DFT results

compound & system & theory & result \\
\hline
Ni(CH$_3$CH(CH$_3$)NCHCHNC(CH$_3$)CH$_3$) adsorbate on the Ni(111) slab & - & rev-vdW-DF2 & shortest bond from adsorbate Ni to surface Ni 2.26 Å; shortest bond from adsorbate C to surface Ni 2.04 Å; shortest bond from adsorbate N to surface Ni 1.92 Å; longest C-C bond length within the adsorbate 1.53 Å; longest Ni-N bond length within the adsorbate 1.98 Å; longest C-N bond length within the adsorbate 1.49 Å \\
Ni(iPr-amd) adsorbed on Al/Ni-terminated NiAl(110) & iPr-amd: N,N'-diisopropylacetamidinate & rev-vdW-DF2 & shortest bond from adsorbate Ni to surface Ni 2.26 Å; shortest bond from adsorbate Ni to surface Al 2.38 Å; shortest bond from adsorbate N to surface Al 1.95 Å; longest C-C bond length within the adsorbate 1.53 Å; Ni-N bond length within the adsorbate 1.88 Å; longest C-N bond length within the adsorbate 1.49 Å \\